1. OH-terminated amorphous Al<sub>2</sub>O<sub>3</sub> (restructured, HF uptake of 5.4 molecules nm⁻²), A = 1.11 nm² per surface cell: r2SCAN+rVV10 (remark: a rebuilt layer, which a real surface needn't reach; one patch of a glass that a learned potential made) vacuum-level shift ΔE<sub>vac</sub> from the unmodified surface, with the slab-interior potential as reference 0.48 eV
2. an O vacancy near the interface of amorphous Al2O3 on amorphous InGaZn4O7, 1.9 Å into the amorphous Al2O3 from interface 1, total charge +2, reaction: H in the O vacancy + H on a nearby anion → the vacancy + H2: r²SCAN (remark: one path at one site in one model; not checked against measurements) activation energy of the reverse reaction 0.51 eV
3. GB diffusion of O in the Σ5 (210)[001] symmetric tilt GB of fcc Rh: PBEsol (remark: the same calculation in r2SCAN missed its lab check) ΔE<sub>seg</sub> (reference: most stable solute site in bulk Rh, negative = segregation favored) -1.65 eV
4. 4-cation-layer free-standing (110) slab of α-PbO<sub>2</sub>-structured TiO<sub>2</sub> (Pbcn), indices defined for lattice constants 4.5, 5.5, 4.9 Å, nothing adsorbed: r2SCAN on r2SCAN+rVV10 geometries (remark: not checked against measurements) surface energy γ (mean of both faces) 1.17 J m-2, absolute difference in E<sub>vac</sub> between the top and bottom surfaces 0.00 eV
5. clean m-ZrO<sub>2</sub>(-111), N atom (bonded to 2 C and Si, and to Zr of the surface) of intact adsorbed SiMe3(NMe2), adsorbed at an areal density of 0.75/nm²: r2SCAN+rVV10 min. N-C bond distance 1.48 Å, length of the longest nitrogen–carbon bond 1.49 Å, d_N-Si 1.81 Å, length of the N-Zr bond to the substrate 2.56 Å, Δz above the uppermost heavy atom of the adsorbate-free surface 1.7 Å
6. niobium disilicide (P6<sub>2</sub>22), freestanding 0.88-nm-thick (0001)-oriented thin film, 4 monolayers: PBEsol on rescaled r2SCAN geometries (remark: this method missed its lab check on elements' work functions) Φ 4.04 eV
7. glassy In<sub>2</sub>O<sub>3</sub>, H atom (neighbours In at 1.79 Å (which has 5 O), In at 1.86 Å (4 O); nearest O at 2.31 and 2.59 Å) at interstitial H (charge -1; as H on metal; nearest metals In at 1.8 Å, In at 1.9 Å, In at 2.8 Å, In at 2.9 Å and In at 3.5 Å): r²SCAN (remark: such values missed their lab check, which had only other elements; a learned potential made the glass; usually not the lowest form at this charge) C_Q(²H) 0.078 MHz, EFG tensor asymmetry 0.14
8. amorphous indium zinc oxide with an atomic In:Zn ratio of 1:5, O atom (bonded to 1 In and 3 Zn; 3.64 Å from the defect) at an O vacancy (charge +2; the missing O was bonded to 2 In and 2 Zn; nearest metals In at 1.8 Å, Zn at 2.2 Å, Zn at 2.5 Å, In at 2.9 Å and Zn at 3.2 Å): r²SCAN (remark: such values missed their lab check; a learned potential made the glass) C_Q(¹⁷O) 2.68 MHz, EFG tensor asymmetry 0.55
9. zinc-blende SiGe (F-43m), Sn on Ge's site next to interstitial H, an ordered alloy, charge -1, C3v symmetry, local vibrational mode: the 2nd highest of 4, a bend or wag of H across its bond to Si, 2-fold degenerate: RPBE at r2SCAN's lattice (remark: the cell may be too small) ω<sub>harm</sub> (64-site cell, 1 k-point) 778 cm⁻¹
10. OC(O)C(O)O* → OC(O)CO* + O* on Cu(111): harmonic transition-state theory on rev-vdW-DF2 (remark: this method missed its lab check on barriers) log₁₀ of the forward rate constant k<sub>f</sub> (s⁻¹) at 200 °C 0.1, log₁₀ of the forward rate constant k<sub>f</sub> (s⁻¹) at 300 °C 2.3, log₁₀ of the forward rate constant k<sub>f</sub> (s⁻¹) at 400 °C 3.8, log10 of the site-normalized backward rate constant in s⁻¹ at unit coverages, 300 °C 9.8
11. 2H-molybdenum disulphide (P6<sub>3</sub>/mmc), O replacing S, growth conditions chosen to minimise the dopant's formation energy, chemical potentials of -1.98 eV (O) and -0.22 eV (S) referenced to the elements: r2SCAN+rVV10 with HSE06 band edges (remark: not checked against measurements) defect formation energy of the 0 charge state for E<sub>F</sub> at the valence band edge 0.52 eV, E<sub>form</sub> (E<sub>F</sub> at midgap) 0.52 eV
12. In-Ga-Zn oxide (amorphous, 3:2:1 metal atomic ratio), O atom (bonded to 1 In, 2 Ga and 1 Zn; 2.90 Å from the defect) at an O vacancy (charge +2; the missing O was bonded to 2 In, 1 Ga and 1 Zn; nearest metals Zn at 2.5 Å, In at 2.8 Å, Ga at 2.8 Å, In at 3.3 Å and In at 3.5 Å): r²SCAN (remark: such values missed their lab check; a learned potential made the glass; includes a lasting rearrangement of the glass) C_Q(¹⁷O) 0.96 MHz, EFG tensor asymmetry 0.68
13. gas-phase dissociation allyl⁺ → C2H3 + CH2⁺, parent molecule: allyl radical: ωB97M-V//ωB97X-D3(BJ) (remark: not checked against measurements) dissociation energy (T = 0 K) 7.61 eV
14. 4H-silicon carbide (P6<sub>3</sub>mc), Pt interstitial, spin-polarized, total moment 0 μB at charge state 0 and 1 μB at charge state -1: DD-r2SCAN configuration coordinate displacement ΔQ for the 0/-1 transition 2.91 amu^½ Å, largest single-atom relaxation between charge states 0 and -1 0.32 Å
15. pair of neutral Li and Ba atoms in vacuum, state: lowest found, energy reference: free atoms: scalar-relativistic MP2 (remark: not checked against measurements) interaction energy at a separation of 1.5 Å 9.532 eV, interaction energy at a separation of 1.6 Å 7.079 eV, interaction energy at a separation of 1.8 Å 4.203 eV, interaction energy at a separation of 2 Å 2.814 eV, interaction energy at a separation of 2.2 Å 2.106 eV, interaction energy at a separation of 2.4 Å 1.501 eV
16. In-Ga-Zn oxide (amorphous, 4:2:3 metal atomic ratio), O atom (bonded to 2 In, 1 Ga and 1 Zn; 3.97 Å from the defect) at interstitial H (charge -1; as a hydroxyl; nearest metals Zn at 2.7 Å, Ga at 2.7 Å, Zn at 2.7 Å, In at 2.8 Å and In at 3.0 Å): r²SCAN (remark: not checked against measurements; a learned potential made the glass; metals trap two of the electrons, and in HSE06 such forms are almost never as stable as charge +1; includes a lasting rearrangement of the glass; without the cell's charged background, about 0.2 eV higher per unit of positive charge; with the core hole its sign may differ) initial-state O 1s core-level binding energy shift relative to the O average in the defect-free film 0.49 eV, initial-state chemical shift of the O 1s XPS binding energy from the same atom's defect-free value -0.02 eV